AlN(0001) with co-adsorbed H on surrounding sites, reaction OH* + H* → O* + H2(g) (elimination from an adsorbed fragment; the group's H leaves with the other site's H, and its O atom bonds to that site) at two neighbouring top atoms (Al-OH and Al-H), H on three top atoms in four, 1.00 nm² cell
functional: r2SCAN+rVV10
remark: not checked against measurements; the surface rearranged as it relaxed
desorption energy of the gas-phase product: 0.17 eV

Mn at the Σ13 (431)[-111] symmetric tilt grain boundary in bcc Mo, one solute atom per 1.01 nm²
functional: DFT-PBEsol
remark: only its sign in r2SCAN was checked against measurements
change in ideal work of separation per segregant atom, Rice-Wang thermodynamic model, segregant at its most favourable site on either fracture surface (negative if embrittling): 0.21 eV

PtAl2 (platinum dialuminide) (Fm-3m, #225), freestanding 0.21-nm-thick (110)-oriented thin film, 1 atomic layer, 300 K, current along [001]
functional: DFT-r2SCAN
remark: not checked against measurements
width-normalised Sharvin conductance G_Sh/W: 2.67 G₀/nm
Sharvin conductance per unit cross section G_Sh/A: 0.992 ×10¹⁵ S/m²
ballistic conductance per unit area relative to bulk: 1.08
conductivity ratio σ/σ_bulk assuming equal, constant relaxation times: 0.862

Σ3 (111)[1-10] symmetric tilt CSL boundary in CsCl-type NiAl with Ni substituted by Ag, one solute atom per 0.57 nm²
functional: DFT-r2SCAN
remark: not checked against measurements; the fracture surfaces are metastable
change in ideal work of separation per segregant atom, Rice-Wang thermodynamic model, segregant at its most favourable site on either fracture surface (negative if embrittling): -1.53 eV
change in work of separation per unit area (solute at its most stable site on either fracture surface): -0.43 J/m^2
free surface segregation energy E_seg (bulk NiAl substitutional reference, solute in its lowest-energy site on either fracture surface, exothermic negative): -1.85 eV

clean TiN(100), C atom (in CH3; bonded to 3 H, and to Ti of the surface; one of 2 alike) of the adsorbed product of the step AlMe2* → AlMe* + Me* (earlier: AlMe3 monomer dissociates at its bond to Me), coverage 0.86 per nm²
functional: RPBE ΔSCF on r2SCAN+rVV10 geometries
remark: its lab check passed, but had no case like this; the program warned about the relaxation's electronic state; the product may have lower forms
C 1s binding energy (referenced to the Fermi level, calibrated to one measured line): 282.87 eV

amorphous In-Ga-Zn oxide (In:Ga:Zn = 1:4:1), Zn atom (bonded to 4 O at 1.90 to 2.05 Å), defect-free, quenched sample 4
functional: LAK on r2SCAN geometries
remark: such values missed their lab check; a learned potential made the glass
⁶⁷Zn quadrupole coupling constant (C_Q): 19.5 MHz

monoclinic zirconium dioxide, N-Nb pair (N(O)–Nb(Zr)), in its lowest form at each charge
functional: DD-r2SCAN
remark: the pair may not be bound; not checked against measurements
relaxation volume for q = -2, E_F at the VBM: 6.7 Å3
relaxation volume in charge state -2 with the Fermi level at the conduction band minimum: 6.1 Å3

clean CoSi2(111) surface with Si–Co–Si trilayer termination, Al atom (bonded to 3 N, and to Co of the surface) of intact adsorbed Al(NMe2)3, coverage 0.91 per nm²
functional: r2SCAN+rVV10
shortest Al–N bond length: 1.81 Å
max. Al-N bond distance: 2.01 Å
adsorbate–substrate bond distance d(Al–Co): 2.42 Å
vertical position with respect to the top non-H surface atom prior to adsorption: 1.8 Å

amorphous indium zinc oxide with an atomic In:Zn ratio of 1:2, Zn atom (bonded to 4 O; to 5 O without the defect; 3.02 Å from the defect) at interstitial H (charge -1; as a hydroxyl; nearest metals Zn at 2.4 Å, Zn at 2.5 Å, In at 2.9 Å, Zn at 3.0 Å and In at 3.1 Å)
functional: HSE06 on r2SCAN geometries
remark: such values missed their lab check; a learned potential made the glass; it may ionize in a larger cell; metals trap two of the electrons, and in HSE06 such forms are almost never as stable as charge +1; includes a lasting rearrangement of the glass
⁶⁷Zn quadrupole coupling constant (C_Q): 28.8 MHz

C-type scandia, Au on the Sc site, on the 24d site with 6 O neighbours at a mean 2.12 Å
functional: DFT-HSE06
minimum Au–O interatomic distance in charge state -1: 2.09 Å
Au off-site displacement, q = -1: 0.18 Å
minimum Au–O interatomic distance in charge state -2: 2.02 Å
Au off-site displacement, q = -2: 1.06 Å

amorphous As2Se3, one Ar atom, at one cell's bottleneck, centred 2.2 Å from the nearest atom of the undisturbed glass, closest contact Ar to As 2.95 Å, at the transition state
functional: r2SCAN+rVV10
remark: a learned potential made the glass; the top is approximate, as no saddle converged
Bader charge on Ar: -0.05 e
displacement of the most displaced atom of the amorphous host: 1.51 Å
glass strain energy: 0.78 eV

beta-silicon nitride (P6_3/m, #176), Al-Si pair (Al(Si)–Si(N)), charge +1, spin 1/2, on the N site with 3 Si at a mean 1.73 Å, about C1 symmetry, nucleus: N with 2 Si at 1.70 to 1.71 Å and 1 Al at 1.78 Å, 2.94 Å from the atom with the most spin
functional: DD-PBE0 on HSE06 geometries
remark: this charge is never the stable one; the sign means little, as η is near 1
e²Qq/h (¹⁴N): 1.25 MHz